MgYCu2 in Fm-3m, (110) surface plane, 4.6 Å thick layer / DFT (r2SCAN) (remark: doubtful) / density of states within about 0.2 eV of the Fermi level 0.994 states/eV per atom
moncheite (PtTe2), substitutional chlorine impurity at the tellurium site (Cl_Te), substitution level 1/18 / DFT-PBEsol (remark: doubtful: it relaxed to a cell whose proportions differ from the given one's by over 8%) / density of states within about 0.4 eV of the Fermi level 0.414 states/eV per atom
Cd2OS in Cmc21, (110) surface plane, 3.5 Å thick layer / MS-B86bl (remark: doubtful: it includes the strain energy of another functional's geometry) / surface energy 0.21 J/m²
La2Pt2Mg in P4/mbm / DFT (LDA) / calculated band gap 0.00 eV
CaAl2O4 in P21/m, Ag substituting for Al (site 2 of 2), 1 in 8 / r²SCAN+rVV10 / calculated widest gap near the Fermi level 3.232 eV / calculated gap between filled and empty levels 1.057 eV
ordered Sc0.5Al0.5N in P4/nmm, (100) surface plane, 12.3 Å thick layer / r²SCAN+rVV10 / ionization potential 4.05 eV
Cu7Zn2, (10-10) film, about 12 Å thick, with Ag for the outermost Cu / DFT-PBEsol / mean distance to the nearest neighbour 2.447 Å / height between the outermost atoms 10.68 Å / distance from a replaced site to the nearest atom of the rest of the film 2.629 Å
Mg2RhCoSb2 in C2/c / DFT-PBEsol / lattice constant a 8.459 Å / lattice constant b 12.39 Å / lattice constant c 5.957 Å
Rh5Pt3 in P4/mmm, (110) surface plane, 3.8 Å thick layer / hybrid DFT (HSE06) / work function 5.59 eV
TiPd2 in I4/mmm, substitutional lithium impurity at the palladium site (Li_Pd), substitution level 1/18 / DFT (LDA) / density of states within about 0.4 eV of the Fermi level 0.648 states/eV per atom
BiSO3F in P21/m / DFT-PBEsol / shortest distance between two atoms 1.524 Å
PdSe2, (11-20) film, about 8 Å thick, with Sn for the outermost Pd / HISS (remark: doubtful) / work function 4.40 eV